DFT results

| formula | space group | functional | formation energy [eV/atom] |
|---|---|---|---|
| orthorhombic ordered Hf0.25Ti0.75Si2 | Imm2 | MACE-MPA-0 (machine-learned potential) | -0.57 |